Computed values

formula & space group & case & functional & remark & result \\
\hline
BaO$_6$OsTe & P312 & neutral Li$_{i}$, periodic cell with 27 atoms & r2SCAN+SOC & doubtful: the moment doesn't fit the electron count, so bands are partly filled on this k-mesh & net spin moment of the cell 4.661 μB; largest spin moment on one atom 1.274 μB; largest orbital moment on one atom, in size 0.111 μB \\
Hf$_3$N$_8$Si$_3$ & C2 & neutral V$_{N}$ (site 4 of 4), periodic cell with 28 atoms & r²SCAN & - & net spin moment of the cell 1 μB; largest spin moment on one atom 0.357 μB \\
Cl$_6$CsMnV & P312 & neutral native vanadium interstitial, periodic cell with 27 atoms & HSE12 & - & net spin moment of the cell 26 μB; largest spin moment on one atom 4.606 μB \\
Np4SO3 & Pm-3m & Se substituting for S, 1 in 4 & r²SCAN & - & net spin moment of the cell 62.83 μB; largest spin moment on one atom 3.897 μB \\
wurtzite AsIn & - & Nb$_{In}$, 1 in every 18 substituted & r2SCAN+D3(BJ) & doubtful: the moment doesn't fit the electron count, so bands are partly filled on this k-mesh & net spin moment of the cell 1.75 μB; largest spin moment on one atom 1.151 μB \\
Ba2MgB2O6 & R-3m, no. 166 & substitutional Zn impurity at the B site, 1 out of 8 & r2SCAN+D3(BJ)-ATM & - & net spin moment of the cell 1 μB; largest spin moment on one atom 0.202 μB \\
ordered Hf$_{0.5}$Zr$_{0.5}$O$_2$ & I4$_1$md & neutral Cu$_{i}$, periodic cell with 24 atoms & MS-PBEl & - & net spin moment of the cell 1 μB; largest spin moment on one atom 0.187 μB \\
ordered SnGe$_{1.5}$Si$_{0.5}$N$_4$ & Imm2 & neutral V$_{Sn}$, periodic cell with 28 atoms & GGA-PBEsol & - & net spin moment of the cell 3.985 μB \\
Hg4SSe3 & Pmn21 & P substituting for Se (site 2 of 2), 1 in 12 & M08-SO & doubtful & net spin moment of the cell 1 μB \\
C$_3$Ca$_3$Cl$_2$ & Cmcm & B$_{C}$ (4-fold site), with 8.33% boron & GGA-PBEsol & doubtful & net spin moment of the cell 0.333 μB; largest spin moment on one atom 0.029 μB \\
HfO$_5$Y$_2$ & C2/c & neutral V$_{Y}$, periodic cell with 32 atoms & GGA-PBEsol & - & net spin moment of the cell 3 μB; largest spin moment on one atom 0.790 μB \\
Ag$_2$Cl$_6$Hf & - & Pb$_{Ag}$ in a sheet, 1 in every 8 substituted & r2SCAN+rVV10 & doubtful & net spin moment of the cell 0.500 μB; largest spin moment on one atom 0.069 μB \\
H$_2$ILiSe & Pmma & neutral V$_{I}$, periodic cell with 40 atoms & TM & - & net spin moment of the cell 1 μB; largest spin moment on one atom 0.230 μB \\
C40 CrSi$_2$ & - & Cd$_{Si}$, with 4.17% cadmium & v2-sregTM & doubtful: the moment doesn't fit the electron count, so bands are partly filled on this k-mesh & net spin moment of the cell 1.6 μB; largest spin moment on one atom 0.644 μB \\
Mg$_2$O$_4$Si & P-3m1 & Ta$_{Mg}$ (site 1 of 2), 1 in every 8 substituted & LDA & doubtful: the moment doesn't fit the electron count, so bands are partly filled on this k-mesh & net spin moment of the cell 2.779 μB; largest spin moment on one atom 1.828 μB \\
tetragonal BaO$_4$W & - & Ni$_{W}$, 1 in every 8 substituted & GGA-PBEsol & - & net spin moment of the cell 4 μB; largest spin moment on one atom 1.474 μB \\
orthorhombic HBiSe2O6 & No. 36 & point defect Ge_Bi, 1 of 4 replaced & HSE06+D3(BJ) & doubtful & net spin moment of the cell 0.000 μB; largest spin moment on one atom 0.000 μB \\
Ba3SrNb2O9 & P-3m1 & Na substituting for Ba (12-fold site), 1 in 9 & r²SCAN & - & net spin moment of the cell 1 μB; largest spin moment on one atom 0.146 μB \\
GdNbO$_4$ & C2/c & Re$_{Nb}$, with 25% rhenium & OFR2 & - & net spin moment of the cell 30 μB; largest spin moment on one atom 6.663 μB \\
ordered PbS$_{0.125}$Se$_{0.875}$ & Pmmm & neutral V$_{Pb}$ (site 4 of 4), periodic cell with 32 atoms & OFR2 & doubtful: the moment doesn't fit the electron count, so bands are partly filled on this k-mesh & net spin moment of the cell 0.664 μB; largest spin moment on one atom 0.055 μB \\
WMo3S6Te2 & P-6m2 & neutral Mo interstitial, 36-atom cell & GGA-PBEsol & doubtful: the cells may differ in a second way, such as a distortion that only some of them made, so their differences needn't come from the stated change & net spin moment of the cell 0.000 μB; largest spin moment on one atom 0.000 μB \\
InO$_3$Sc & R3 & Ge$_{In}$ (site 1 of 2), 1 in every 8 substituted & r2SCAN+rVV10 & doubtful & net spin moment of the cell 0.407 μB; largest spin moment on one atom 0.015 μB \\
AgCaF$_3$ & R3c & neutral Ag$_{Ca}$, periodic cell with 30 atoms & GGA-PBEsol & - & net spin moment of the cell 1 μB; largest spin moment on one atom 0.307 μB \\
Rb2B2Se7 & P-1 & C substituting for B, 1 in 8 & GGA-PBEsol & doubtful: the moment doesn't fit the electron count, so bands are partly filled on this k-mesh & net spin moment of the cell 0.678 μB; largest spin moment on one atom 0.130 μB \\
CdInGaO4 & Cm & neutral In vacancy (6-fold site), 28-atom cell & SCAN & - & net spin moment of the cell 3 μB; largest spin moment on one atom 0.481 μB \\
6H-ZnS & P63mc & Sb substituting for Zn (site 2 of 3), 1 in 18 & LDA & - & net spin moment of the cell 1 μB; largest spin moment on one atom 0.679 μB \\
BaO$_{11}$Ti$_5$ & P2$_1$/c & neutral V$_{Ti}$ (site 3 of 5), periodic cell with 68 atoms & MS1 & - & net spin moment of the cell 2 μB; largest spin moment on one atom 0.706 μB \\
S$_2$Zr & - & vanadium at the zirconium position in a sheet, with 25% vanadium & HISS & - & net spin moment of the cell 1 μB \\
cubic double perovskite AlNbO$_6$Sr$_2$ & - & Pt$_{Nb}$, 1 in every 4 substituted & r²SCAN & - & net spin moment of the cell 0.999 μB; largest spin moment on one atom 0.355 μB \\
Lu$_2$O$_7$Ti$_2$ & C2/m & Hf$_{Lu}$, 1 in every 6 substituted & GGA-PBEsol & - & net spin moment of the cell 1 μB; largest spin moment on one atom 0.240 μB \\
C$_2$CrN$_3$Ti$_4$ & R3m & F$_{N}$ (site 1 of 3), 1 in every 12 substituted & GGA-PBEsol & doubtful & net spin moment of the cell 6.501 μB \\
AsCd$_2$Mg$_2$Te$_7$Zn$_4$ & P1 & near configuration & r2SCAN+D3(BJ) & doubtful & net spin moment of the cell 0.289 μB; largest spin moment on one atom 0.035 μB \\